{"compound": "WMoN2", "space_group": "P63/mmc", "method": "PBEsol", "lattice parameter a [Å]": 2.832, "unit cell dimension c [Å]": 11.43}
{"compound": "ReMoO6", "space_group": "P4mm, tetragonal", "method": "PBEsol", "lattice parameter a [Å]": 5.333, "unit cell dimension c [Å]": 3.797}
{"compound": "Pb3Sn", "system": "slab model of the (0001) surface, about 11 Å thick", "method": "PBEsol", "lattice parameter a [Å]": 6.977, "mean nearest-neighbor separation [Å]": 3.280, "distance between the outermost atomic planes [Å]": 8.283}
{"compound": "In2AlAsSb2", "space_group": "P3m1, trigonal", "system": "point defect Se(Sb) (next to 1 Al and 3 In), 1 in 8", "method": "r2SCAN", "lattice parameter a [Å]": 4.417, "unit cell dimension c [Å]": 10.92, "mean distance between the dopant and its 4 nearest neighbours [Å]": 2.714, "per-atom volume change ΔV/V0 [%]": -0.606}